Relaxed structures from a DFT study of interstitial H near the interface of Al2O3 on Si(001)

They can include metastable forms and reference structures, such as a clean host or a free molecule. Learned potentials proposed many of the starting structures, and made any amorphous part.

A periodic cell (Al54H5O93Si104, net moment 1 μB), relaxed in r2SCAN:
256
Lattice="10.8885 0 0 0 10.8885 0 0.0498 0.3116 31.9149" pbc="T T T"
O 1.475 4.26 0.011
O 4.055 7.099 0.096
Si 8.381 2.582 0.544
Si 0.255 5.302 0.511
Si 5.124 5.925 0.524
Si 6.021 10.435 0.484
Si 7.756 8.77 0.623
Si 10.71 0.438 0.675
Si 2.585 3.2 0.67
Si 3.06 8.26 0.7
Si 6.884 1.339 1.837
Si 1.402 6.967 1.794
Si 6.829 6.978 1.823
Si 1.457 1.556 1.932
Si 9.588 4.169 1.86
Si 9.511 9.697 1.876
Si 4.124 4.345 1.971
Si 4.331 9.683 1.987
Si 5.537 2.845 3.143
Si 8.231 5.597 3.147
Si 2.866 0.165 3.217
Si 0.057 8.319 3.164
Si 8.23 0.141 3.341
Si 0.039 2.863 3.3
Si 2.73 5.666 3.299
Si 5.567 8.274 3.357
Si 6.884 4.223 4.53
Si 1.445 9.681 4.537
Si 4.181 1.542 4.588
Si 1.409 4.252 4.631
Si 9.583 6.961 4.552
Si 9.601 1.51 4.661
Si 4.134 6.964 4.658
Si 6.905 9.644 4.696
Si 0.103 0.138 5.947
Si 5.521 5.568 5.935
Si 5.518 0.162 5.977
Si 2.8 2.882 5.956
Si 8.232 2.898 5.958
Si 0.049 5.617 5.961
Si 2.78 8.344 5.966
Si 8.273 8.288 6.003
Si 1.446 1.505 7.323
Si 6.894 1.523 7.327
Si 4.167 4.231 7.311
Si 9.59 4.251 7.33
Si 6.875 6.925 7.328
Si 1.432 6.969 7.324
Si 4.143 9.687 7.335
Si 9.64 9.68 7.318
Si 8.267 0.146 8.675
Si 2.794 0.151 8.7
Si 0.067 2.868 8.673
Si 5.537 2.891 8.665
Si 2.808 5.591 8.668
Si 8.243 5.599 8.706
Si 0.094 8.344 8.681
Si 5.513 8.306 8.679
Si 4.196 1.516 9.999
Si 1.434 4.232 10.023
Si 9.601 7.016 10.021
Si 6.901 9.664 10.03
Si 9.605 1.507 10.07
Si 6.89 4.228 10.06
Si 4.166 6.935 10.06
Si 1.43 9.679 10.079
Si 5.562 0.177 11.349
Si 2.811 2.847 11.336
Si 0.077 5.644 11.33
Si 8.208 2.844 11.434
Si 5.57 5.602 11.435
Si 2.791 8.292 11.409
Si 8.241 8.318 11.43
Si 0.05 0.131 11.455
Si 1.512 1.474 12.724
Si 4.194 4.167 12.69
Si 9.557 4.337 12.651
Si 4.231 9.672 12.657
Si 6.849 1.482 12.841
Si 1.407 6.935 12.775
Si 6.942 6.948 12.853
Si 9.539 9.683 12.852
Si 0.36 3.214 13.696
Si 2.884 5.55 13.993
Si 2.9 10.964 14.041
Si 5.567 8.413 14.092
Si 5.463 2.845 14.175
Si 8.3 5.553 14.236
Si 10.893 8.272 14.154
Si 8.12 10.994 14.281
H 9.9 2.612 14.763
Si 4.189 6.99 15.261
Si 1.455 9.674 15.341
Si 1.531 4.251 15.381
Si 6.845 4.174 15.543
Si 4.084 1.46 15.561
Si 9.358 1.509 15.709
Si 9.604 6.952 15.68
Si 6.741 9.669 15.742
Si 0.477 0.612 16.379
Si 2.14 2.304 16.552
Si 5.707 5.891 16.643
Si 2.688 8.151 16.606
Si 0.523 5.831 16.748
Si 7.969 8.093 17.04
Si 5.517 0.398 17.142
Si 7.868 2.693 17.119
O 1.583 7.036 17.149
O 6.87 6.878 17.312
O 6.851 1.384 17.589
H 0.188 0.299 17.809
H 4.903 5.341 17.752
O 3.59 8.739 17.798
O 2.166 2.351 18.22
O 0.43 5.053 18.189
O 8.508 8.75 18.408
O 8.226 3.342 18.524
O 5.11 0.327 18.775
Al 1.028 3.624 19.238
Al 1.582 0.849 19.275
O 1.484 10.022 19.278
Al 6.963 0.866 19.46
Al 3.717 8.262 19.453
O 8.734 0.605 19.62
O 2.472 4.654 19.61
O 5.42 7.621 19.581
O 0.303 2.046 19.662
O 5.403 4.693 19.838
Al 1.139 6.043 19.757
O 7.9 5.61 19.881
Al 8.62 9.626 19.949
Al 6.239 6.16 20.02
O 2.232 7.466 19.992
O 10.675 7.206 20.104
Al 7.582 3.775 20.188
O 6.875 10.14 20.342
O 6.535 2.284 20.353
Al 0.841 8.778 20.355
O 2.842 1.045 20.525
Al 4.373 11.063 20.461
Al 9.8 1.597 20.63
Al 3.885 4.42 20.582
O 0.225 4.676 20.555
Al 9.111 6.616 20.719
O 4.247 9.363 20.742
O 10.156 9.632 20.804
Al 5.999 8.679 21
O 8.075 8.099 21.101
O 9.042 3.122 21.184
O 4.1 3.029 21.644
O 6.079 6.643 21.773
O 5.194 0.712 21.947
O 10.601 0.933 22.041
O 3.393 5.498 22.003
Al 2.758 1.923 22.061
Al 5.814 2.488 22.092
O 6.902 4.056 22.068
Al 10.432 4.41 22.149
O 1.367 9.214 22.112
O 9.072 5.675 22.25
O 1.477 3.139 22.364
Al 10.628 10.036 22.515
Al 4.637 6.465 22.755
O 6.202 9.129 22.762
O 7.341 1.662 22.924
Al 8.198 8.441 22.899
Al 6.649 10.921 22.922
Al 8.305 3.11 22.988
Al 2.16 4.65 22.979
O 0.706 5.608 23.048
Al 7.215 5.571 23.109
O 9.987 8.305 23.184
O 2.147 0.914 23.347
O 3.967 7.953 23.284
O 8.339 10.216 23.251
Al 2.417 8.769 23.411
Al 0.39 1.79 23.537
O 10.047 3.158 23.469
Al 10.892 6.989 23.948
O 5.276 2.726 23.976
O 5.476 5.565 23.982
O 7.644 7.144 23.966
O 10.729 10.831 24.244
O 7.93 4.341 24.323
Al 4.97 9.174 24.289
O 2.981 4.114 24.42
O 5.73 10.822 24.523
O 1.453 7.842 24.576
Al 4.739 4.203 24.711
O 3.196 9.772 24.712
Al 9.116 10.489 24.84
Al 2.145 0.449 25.098
Al 5.069 1.42 25.103
O 1.026 2.054 25.319
O 10.24 6.154 25.356
Al 8.86 5.058 25.598
O 3.44 1.578 25.717
Al 7.389 7.677 25.655
O 5.699 8.283 25.657
O 8.539 9.051 25.703
Al 2.3 3.167 25.861
O 8.555 0.619 26.188
Al 1.986 8.435 26.202
O 1.426 10.217 26.431
O 4.48 4.347 26.487
O 1.841 4.924 26.528
O 7.712 6.095 26.451
O 5.873 2.026 26.569
O 9.865 4.223 26.816
O 3.458 7.44 26.766
Al 0.274 5.74 26.911
Al 3.374 5.705 27.066
Al 7.352 1.377 27.18
O 0.787 7.518 27.182
Al 5.174 8.11 27.425
Al 8.22 9.752 27.369
O 2.719 2.905 27.745
Al 4.717 2.868 27.68
O 7.246 8.288 27.687
Al 0.401 10.861 27.739
Al 9.671 2.978 27.999
O 9.931 9.722 27.962
O 7.959 2.65 28.184
Al 7.61 6.588 28.177
O 7.045 10.89 28.213
O 10.61 1.517 28.339
O 5.648 6.543 28.266
O 4.674 9.428 28.385
O 9.432 6.885 28.533
Al 10.637 8.13 28.486
O 0.517 5.223 28.679
O 4.422 1.355 28.771
Al 2.693 1.541 28.946
Al 1.902 4.193 28.908
O 3.309 5.282 28.852
O 1.795 10.937 28.922
O 5.595 3.777 28.957
Al 5.448 10.757 29.118
O 7.957 5.223 29.298
Al 4.996 5.401 29.418
Al 7.276 3.638 29.535
Al 9.811 5.408 29.618
O 9.909 3.515 29.686
O 1.642 2.682 29.909
O 0.572 8.574 29.884
Al 10.844 2.067 30.182
Al 1.41 9.936 30.367
O 5.715 10.93 30.833
O 0.397 0.418 31.024
O 5.538 5.551 31.029
O 7.541 3.158 31.155
O 10.304 6.021 31.16
H 8.228 8.709 31.153
H 3.458 2.903 31.502
O 2.642 9.62 31.484
O 9.797 1.983 31.878

A periodic cell (Al54H5O93Si104, charge -1), relaxed in r2SCAN:
256
Lattice="10.8885 0 0 0 10.8885 0 0.0498 0.3116 31.9149" pbc="T T T"
O 1.445 4.242 0.032
O 4.034 7.093 0.1
Si 8.367 2.58 0.545
Si 0.233 5.296 0.525
Si 5.105 5.92 0.53
Si 6.004 10.43 0.492
Si 7.735 8.763 0.637
Si 10.696 0.441 0.678
Si 2.559 3.19 0.693
Si 3.043 8.254 0.712
Si 6.866 1.338 1.838
Si 1.382 6.963 1.805
Si 6.803 6.973 1.839
Si 9.562 4.166 1.872
Si 9.494 9.697 1.879
Si 1.43 1.55 1.956
Si 4.104 4.341 1.979
Si 4.311 9.679 1.998
Si 2.842 0.157 3.235
Si 5.515 2.841 3.152
Si 8.204 5.591 3.163
Si 0.036 8.316 3.174
Si 8.207 0.138 3.346
Si 0.006 2.857 3.321
Si 2.709 5.662 3.311
Si 5.543 8.27 3.373
Si 6.855 4.219 4.547
Si 4.158 1.54 4.601
Si 1.383 4.249 4.643
Si 9.559 6.958 4.563
Si 1.419 9.676 4.555
Si 9.568 1.5 4.683
Si 4.107 6.961 4.677
Si 6.882 9.645 4.708
Si 0.076 0.13 5.971
Si 5.491 0.16 5.995
Si 2.773 2.88 5.967
Si 8.192 2.888 5.978
Si 0.021 5.613 5.975
Si 5.495 5.566 5.956
Si 2.752 8.341 5.987
Si 8.249 8.287 6.015
Si 1.425 1.501 7.338
Si 4.136 4.228 7.33
Si 9.557 4.242 7.34
Si 6.849 6.933 7.343
Si 1.4 6.967 7.344
Si 9.61 9.67 7.347
Si 6.853 1.52 7.36
Si 4.115 9.686 7.356
Si 8.233 0.14 8.698
Si 2.77 0.151 8.727
Si 0.037 2.861 8.685
Si 5.474 2.878 8.705
Si 2.782 5.596 8.687
Si 8.209 5.588 8.712
Si 0.061 8.328 8.718
Si 5.496 8.32 8.704
Si 1.402 4.232 10.03
Si 9.571 6.975 10.05
Si 4.157 1.491 10.069
Si 9.576 1.502 10.084
Si 6.848 4.226 10.065
Si 4.141 6.946 10.074
Si 1.404 9.678 10.102
Si 6.852 9.699 10.073
Si 2.742 2.836 11.37
Si 8.207 2.879 11.419
Si 0.061 5.627 11.381
Si 5.53 5.602 11.448
Si 2.788 8.316 11.437
Si 8.204 8.309 11.423
Si 0.024 0.128 11.485
Si 5.627 0.279 11.459
Si 4.125 4.178 12.688
Si 9.556 4.301 12.706
Si 4.228 9.728 12.656
Si 1.415 1.51 12.807
Si 1.401 6.948 12.792
Si 6.9 6.965 12.855
Si 9.525 9.629 12.851
Si 7.017 1.66 13.061
Si 10.848 2.923 14.046
Si 2.813 5.521 14.013
Si 5.515 8.417 14.097
Si 2.859 10.976 14.057
H 7.951 2.588 14.154
Si 5.378 2.899 14.192
Si 8.259 5.564 14.225
Si 10.885 8.261 14.181
Si 8.188 10.931 14.312
Si 4.148 6.968 15.268
Si 1.437 4.181 15.363
Si 1.43 9.679 15.381
Si 9.463 1.655 15.477
Si 6.811 4.19 15.527
Si 4.079 1.47 15.561
Si 9.579 6.931 15.691
Si 6.755 9.636 15.738
Si 0.443 0.617 16.416
Si 2.148 2.274 16.573
Si 2.663 8.131 16.611
Si 5.678 5.888 16.658
Si 0.509 5.796 16.754
Si 7.948 2.729 17.029
Si 5.586 0.422 17.083
Si 7.947 8.067 17.059
O 1.564 7.009 17.175
O 6.834 6.87 17.373
O 6.957 1.375 17.512
H 4.835 5.369 17.756
O 3.581 8.721 17.795
H 0.178 0.331 17.862
O 2.195 2.363 18.242
O 0.427 5.031 18.21
O 8.506 8.732 18.422
O 8.266 3.331 18.48
O 5.188 0.367 18.733
Al 1.079 3.619 19.236
Al 1.603 0.844 19.258
O 1.515 10.015 19.3
Al 7.017 0.889 19.392
Al 3.717 8.281 19.453
O 8.778 0.606 19.606
O 2.52 4.674 19.577
O 5.417 7.626 19.608
O 0.346 2.052 19.69
Al 1.169 6.044 19.731
O 5.456 4.687 19.826
O 7.933 5.616 19.858
Al 8.643 9.639 19.939
Al 6.272 6.171 19.993
O 2.251 7.468 20.014
Al 7.608 3.779 20.132
O 10.696 7.2 20.093
O 6.575 2.283 20.325
O 6.903 10.173 20.337
Al 4.434 0.209 20.409
Al 0.859 8.771 20.357
O 2.887 1.05 20.495
Al 9.827 1.607 20.621
Al 3.925 4.425 20.554
O 0.31 4.671 20.583
Al 9.123 6.64 20.695
O 4.274 9.405 20.712
O 10.172 9.624 20.809
Al 6.014 8.716 20.973
O 8.082 8.111 21.092
O 9.066 3.141 21.16
O 4.137 3.035 21.62
O 6.118 6.61 21.77
O 5.211 0.73 21.935
O 10.601 0.933 22.047
Al 2.823 1.894 22.048
O 3.418 5.49 21.99
Al 5.85 2.495 22.062
O 6.928 4.051 22.058
Al 10.432 4.439 22.132
O 1.38 9.204 22.116
O 9.089 5.699 22.23
O 1.534 3.098 22.385
Al 10.65 10.035 22.515
Al 4.662 6.463 22.733
O 6.214 9.132 22.744
O 7.366 1.664 22.913
Al 8.212 8.442 22.887
Al 6.666 10.927 22.903
Al 8.326 3.115 22.964
Al 2.18 4.639 22.957
O 0.725 5.598 23.055
Al 7.226 5.575 23.084
O 10 8.302 23.184
O 2.183 0.879 23.327
O 3.987 7.955 23.261
O 8.35 10.213 23.259
O 10.072 3.176 23.44
Al 2.433 8.758 23.406
Al 0.437 1.821 23.493
Al 10.909 6.985 23.94
O 5.291 2.73 23.967
O 5.491 5.574 23.98
O 7.658 7.146 23.956
O 10.762 10.808 24.247
O 7.954 4.348 24.305
Al 4.986 9.171 24.274
O 2.995 4.134 24.42
O 5.734 10.823 24.503
O 1.471 7.83 24.572
Al 4.756 4.208 24.698
O 3.201 9.743 24.732
Al 9.144 10.478 24.837
Al 2.14 0.44 25.079
Al 5.075 1.42 25.085
O 1.042 2.06 25.285
O 10.255 6.158 25.354
Al 8.874 5.061 25.586
Al 7.405 7.676 25.641
O 5.717 8.287 25.647
O 3.446 1.57 25.695
O 8.56 9.043 25.705
Al 2.32 3.16 25.84
O 8.565 0.607 26.185
Al 2.013 8.444 26.187
O 7.726 6.097 26.444
O 1.438 10.223 26.436
O 4.5 4.344 26.479
O 1.853 4.912 26.547
O 5.878 2.014 26.56
O 9.876 4.222 26.807
O 3.478 7.437 26.756
Al 0.287 5.748 26.906
Al 3.397 5.703 27.055
Al 7.36 1.372 27.172
O 0.809 7.524 27.176
Al 5.192 8.111 27.416
Al 8.232 9.753 27.364
O 2.739 2.893 27.727
Al 4.73 2.865 27.672
O 7.253 8.29 27.686
Al 0.413 10.862 27.742
Al 9.678 2.979 27.99
O 9.941 9.724 27.96
O 7.965 2.651 28.17
Al 7.62 6.59 28.169
O 7.056 10.89 28.213
O 10.619 1.52 28.332
O 5.659 6.542 28.261
O 4.685 9.428 28.375
O 9.443 6.888 28.525
Al 10.651 8.132 28.478
O 0.52 5.23 28.675
O 4.434 1.355 28.771
O 3.321 5.279 28.839
Al 2.704 1.544 28.944
Al 1.91 4.195 28.862
O 1.803 10.941 28.929
O 5.606 3.777 28.95
Al 5.457 10.755 29.118
O 7.965 5.226 29.291
Al 5.005 5.4 29.414
Al 7.288 3.638 29.526
Al 9.819 5.411 29.615
O 9.909 3.517 29.677
O 1.646 2.696 29.884
O 0.576 8.581 29.88
Al 10.852 2.077 30.182
Al 1.408 9.943 30.374
O 5.707 10.917 30.835
O 0.398 0.43 31.026
O 5.528 5.555 31.031
O 7.538 3.158 31.147
O 10.297 6.018 31.162
H 8.198 8.698 31.164
H 3.421 2.878 31.525
O 2.633 9.617 31.493
O 9.788 1.987 31.874

A periodic cell (Al54H5O93Si104, charge -1), relaxed in r2SCAN:
256
Lattice="10.8885 0 0 0 10.8885 0 0.0498 0.3116 31.9149" pbc="T T T"
O 1.464 4.235 0.021
O 4.054 7.082 0.094
Si 8.38 2.568 0.545
Si 0.251 5.285 0.522
Si 5.123 5.909 0.528
Si 6.02 10.417 0.489
Si 7.751 8.747 0.622
Si 10.712 0.426 0.673
Si 2.577 3.178 0.68
Si 3.06 8.243 0.704
Si 6.884 1.321 1.836
Si 1.403 6.948 1.798
Si 6.825 6.959 1.83
Si 1.45 1.537 1.945
Si 9.582 4.15 1.869
Si 9.515 9.674 1.862
Si 4.122 4.325 1.969
Si 4.329 9.664 1.994
Si 5.532 2.825 3.142
Si 2.86 0.143 3.225
Si 8.224 5.576 3.156
Si 0.055 8.298 3.164
Si 8.233 0.112 3.328
Si 0.028 2.84 3.313
Si 2.728 5.643 3.3
Si 5.563 8.252 3.364
Si 6.875 4.199 4.535
Si 1.439 9.657 4.543
Si 4.177 1.525 4.59
Si 1.405 4.231 4.634
Si 9.581 6.941 4.556
Si 9.588 1.474 4.665
Si 4.129 6.939 4.664
Si 6.911 9.624 4.691
Si 5.513 5.542 5.944
Si 0.094 0.107 5.957
Si 5.527 0.146 5.967
Si 2.792 2.861 5.962
Si 8.214 2.859 5.958
Si 0.043 5.593 5.965
Si 2.775 8.32 5.971
Si 8.27 8.266 6.007
Si 1.439 1.479 7.324
Si 4.155 4.21 7.326
Si 9.584 4.203 7.314
Si 1.423 6.948 7.331
Si 6.873 6.899 7.329
Si 9.632 9.65 7.337
Si 4.162 9.668 7.315
Si 6.872 1.505 7.352
Si 2.809 0.123 8.674
Si 8.258 0.13 8.688
Si 0.056 2.837 8.679
Si 5.5 2.866 8.704
Si 8.233 5.54 8.681
Si 2.798 5.577 8.68
Si 0.083 8.304 8.701
Si 5.515 8.29 8.676
Si 4.14 1.491 10.039
Si 1.421 4.207 10.025
Si 9.588 6.927 10.005
Si 6.892 9.649 10.036
Si 1.459 9.659 10.046
Si 9.593 1.488 10.088
Si 6.872 4.212 10.071
Si 4.166 6.929 10.058
Si 0.126 0.127 11.399
Si 5.546 0.16 11.365
Si 2.756 2.834 11.384
Si 8.192 2.833 11.448
Si 0.063 5.591 11.362
Si 5.559 5.612 11.436
Si 8.233 8.239 11.369
Si 2.788 8.276 11.412
Si 9.77 9.456 12.614
Si 4.159 4.193 12.676
Si 9.546 4.282 12.711
Si 4.196 9.681 12.672
Si 1.411 1.51 12.818
Si 6.779 1.525 12.848
Si 1.421 6.895 12.772
Si 6.923 6.964 12.867
H 8.86 10.312 13.623
Si 2.837 5.501 13.993
Si 10.835 2.928 14.062
Si 0.059 8.207 14.148
Si 5.54 8.427 14.11
Si 2.872 10.992 14.061
Si 5.416 2.887 14.164
Si 8.273 5.559 14.237
Si 7.827 0.444 14.586
Si 4.157 6.964 15.255
Si 1.444 4.181 15.359
Si 1.445 9.663 15.35
Si 6.819 4.173 15.541
Si 4.118 1.479 15.56
Si 9.484 1.725 15.604
Si 9.596 6.947 15.679
Si 6.68 9.698 15.803
Si 0.451 0.589 16.397
Si 2.15 2.267 16.556
Si 5.699 5.903 16.64
Si 2.672 8.128 16.605
Si 0.518 5.803 16.745
Si 7.963 8.109 17.04
Si 5.564 0.445 17.131
Si 7.928 2.735 17.085
O 1.578 7.007 17.169
O 6.855 6.897 17.323
O 6.943 1.391 17.602
H 0.161 0.284 17.832
H 4.9 5.364 17.76
O 3.576 8.716 17.797
O 2.183 2.352 18.23
O 0.422 5.044 18.203
O 8.51 8.75 18.42
O 8.236 3.375 18.519
O 5.152 0.409 18.789
Al 1.061 3.624 19.227
Al 1.596 0.853 19.267
O 1.506 10.024 19.298
Al 6.989 0.898 19.44
Al 3.712 8.285 19.456
O 8.759 0.62 19.637
O 2.504 4.67 19.584
O 5.416 7.636 19.604
O 0.327 2.056 19.679
Al 1.155 6.048 19.737
O 5.434 4.699 19.846
O 7.914 5.633 19.881
Al 8.634 9.65 19.946
Al 6.253 6.179 20.014
O 2.242 7.472 20.015
O 10.687 7.208 20.101
Al 7.592 3.796 20.168
Al 4.403 0.213 20.441
O 6.567 2.3 20.367
Al 0.852 8.779 20.359
O 6.892 10.171 20.351
O 2.857 1.056 20.523
Al 9.818 1.621 20.633
Al 3.904 4.427 20.569
O 0.287 4.676 20.578
Al 9.115 6.647 20.71
O 4.26 9.401 20.727
O 10.167 9.633 20.813
Al 6.003 8.717 20.987
O 8.078 8.12 21.104
O 9.061 3.153 21.186
O 4.118 3.042 21.64
O 6.101 6.633 21.782
O 5.199 0.735 21.956
O 3.403 5.5 22
O 10.601 0.944 22.052
Al 2.795 1.911 22.065
Al 5.834 2.504 22.087
O 6.917 4.067 22.078
Al 10.424 4.435 22.138
O 1.375 9.216 22.121
O 9.083 5.706 22.245
O 1.508 3.116 22.395
Al 10.644 10.046 22.517
Al 4.648 6.471 22.745
O 6.204 9.14 22.758
O 7.354 1.674 22.938
Al 8.206 8.453 22.896
Al 6.656 10.935 22.917
Al 8.315 3.124 22.987
Al 2.167 4.649 22.97
O 0.713 5.607 23.058
Al 7.22 5.587 23.101
O 9.993 8.315 23.193
O 2.17 0.896 23.346
O 3.977 7.962 23.276
O 8.341 10.223 23.265
Al 2.425 8.769 23.413
Al 0.417 1.821 23.518
O 10.06 3.18 23.466
Al 10.899 6.992 23.945
O 5.281 2.739 23.98
O 5.481 5.583 23.99
O 7.653 7.157 23.967
O 7.941 4.358 24.323
Al 4.98 9.177 24.285
O 10.749 10.826 24.252
O 2.987 4.136 24.428
O 5.73 10.828 24.521
O 1.462 7.838 24.577
Al 4.747 4.218 24.709
O 3.196 9.754 24.739
Al 9.134 10.49 24.843
Al 2.139 0.449 25.094
Al 5.071 1.427 25.097
O 1.035 2.064 25.309
O 10.25 6.164 25.362
Al 8.871 5.067 25.598
O 3.443 1.578 25.712
Al 7.401 7.684 25.653
O 5.712 8.292 25.658
O 8.554 9.054 25.714
Al 2.313 3.169 25.854
O 8.566 0.619 26.194
Al 2.006 8.447 26.192
O 1.429 10.225 26.438
O 4.493 4.351 26.489
O 1.849 4.92 26.549
O 7.724 6.105 26.455
O 5.877 2.024 26.568
O 9.873 4.23 26.818
O 3.471 7.442 26.765
Al 0.284 5.752 26.913
Al 3.389 5.709 27.065
Al 7.358 1.379 27.179
O 0.804 7.527 27.182
Al 5.186 8.114 27.424
Al 8.23 9.758 27.375
O 2.736 2.903 27.739
Al 4.726 2.87 27.678
O 7.252 8.296 27.697
Al 0.409 10.865 27.746
Al 9.677 2.982 27.998
O 9.938 9.727 27.972
O 7.966 2.655 28.18
Al 7.619 6.595 28.18
O 7.052 10.896 28.218
O 10.617 1.521 28.34
O 5.657 6.547 28.269
O 4.68 9.432 28.382
O 9.442 6.891 28.536
Al 10.65 8.135 28.486
O 0.522 5.234 28.682
O 4.432 1.359 28.776
Al 2.703 1.546 28.947
Al 1.908 4.198 28.884
O 3.319 5.284 28.85
O 1.807 10.94 28.926
O 5.605 3.78 28.954
Al 5.455 10.759 29.121
O 7.965 5.228 29.299
Al 5.005 5.402 29.418
Al 7.285 3.641 29.535
Al 9.819 5.412 29.621
O 9.914 3.518 29.685
O 1.646 2.692 29.894
O 0.583 8.577 29.885
Al 10.852 2.073 30.185
Al 1.422 9.937 30.37
O 5.715 10.917 30.836
O 0.411 0.422 31.021
O 5.546 5.544 31.029
H 8.208 8.682 31.147
O 7.547 3.153 31.152
O 10.305 6.014 31.168
H 3.441 2.872 31.509
O 2.649 9.607 31.486
O 9.798 1.972 31.872
